Calculated properties

PdAuIn2 (P-3m1), (10-10) face, slab thickness = 10.9 Å / BEEF-vdW (remark: doubtful: it includes the strain energy of another functional's geometry) / surface energy 0.68 J/m2
Y4Rh2Au (R-3m), (10-11) surface, 12.4 Å film / r2SCAN+SOC (remark: doubtful: it includes the strain energy of another functional's geometry) / surface energy 1.24 J/m2
Rb2NaP (P63/mmc), (10-10) face, slab thickness = 18.2 Å / PBEsol+D3 (remark: doubtful: it includes the strain energy of another functional's geometry) / surface energy 0.56 J/m2
Sr2FeAuO6 (R-3), (11-20) surface, 11.2 Å film / DFT (r2SCAN) (remark: not the ground state) / surface energy 0.79 J/m2
L12 ScRh3, (311) face, slab thickness = 4.7 Å / HISS (remark: doubtful: it includes the strain energy of another functional's geometry) / surface energy 2.42 J/m2
SrMg2Sn2 (P4/nmm), (100) face, slab thickness = 9.5 Å / HISS+SOC (remark: doubtful: it includes the strain energy of another functional's geometry) / surface energy 0.61 J/m2
LaZnAl (C2/m), (110) surface, 7.9 Å film / DFT (PBEsol) / surface energy 1.43 J/m2
Hf4GeC2P (P-6m2), (11-20) face, slab thickness = 6.6 Å / DFT (r2SCAN) / surface energy 2.36 J/m2
Hg2Zn2S3Te (P3m1), (11-20) face, slab thickness = 10.1 Å / DFT-LDA (remark: doubtful: it includes the strain energy of another functional's geometry) / surface energy 0.20 J/m2
Rh5Pt2 (I4/mmm), (101) face, slab thickness = 8.0 Å / SevenNet-0 (machine-learned potential) / surface energy 1.95 J/m2
SrAl (R-3m), (11-20) surface, 8.9 Å film / hybrid DFT (HSE06) (remark: doubtful: it includes the strain energy of another functional's geometry) / surface energy 0.72 J/m2
Ca5MnP4 (Cm), (010) face, slab thickness = 8.1 Å / r2SCAN+rVV10 (remark: not the ground state; doubtful: it includes the strain energy of another functional's geometry) / surface energy 1.21 J/m2
Mg2NiO3 (P-3m1), (11-20) face, slab thickness = 8.9 Å / DFT (PBEsol) / surface energy 2.12 J/m2
SrZn2F6 (C2/m), (010) surface, 4.0 Å film / DFT (r2SCAN) / surface energy 0.47 J/m2
Au3In2Bi2 (C2/m), (110) face, slab thickness = 4.1 Å / hybrid DFT (HSE06) (remark: doubtful: it includes the strain energy of another functional's geometry) / surface energy 0.54 J/m2
scandium(III) telluride (Sc2Te3) (R-3c), (0001) face, slab thickness = 6.6 Å / DFT (r2SCAN) / surface energy 0.72 J/m2